Computed values

At the PBEsol level, Zr8Cu2GaPd (P422) shows an average volume per atom of 19.0 Å³/atom.